Simulation summary

Compound & Case & Functional & Minimum Si–Ni separation [Å] & Minimum Si–Al separation [Å] & Q$_{Bader}$ of solute Si [e] & Change in grain boundary normal expansion with respect to the clean boundary [Å] \\
\hline
silicon occupying aluminum sites at a Σ7 (321)/[$\bar{1}$11] symmetrical tilt boundary in NiAl with the CsCl structure & 3.26 solutes per nm² of boundary & r2SCAN meta-GGA & 2.29 & 2.62 & -0.07 & -0.03 \\